DFT results

HSE06 on r²SCAN geometries predicts that an O atom (bonded to 1 In and 3 Zn at 1.91 to 2.30 Å) in a-InGaZnO4 model prepared by cooling at 270 K/ps (defect-free, quenched sample 4) (remark: such values missed their lab check; a learned potential made the glass) has a quadrupole coupling C_Q of ¹⁷O of 3.67 MHz.